* GeSi3 in P-4m2, Gd on Si's site, an ordered alloy, on the 2g site with 2 Si + 2 Ge neighbours at a mean 2.38 Å: r2SCAN with HSE06 band edges (remark: this method missed its lab check; 4f levels left out) E(+/0) - E$_{VBM}$ 0.29 eV, E$_{CBM}$ - E(+/0) 0.64 eV, E(0/−) - E$_{VBM}$ 0.55 eV, E$_{CBM}$ - E(0/−) 0.37 eV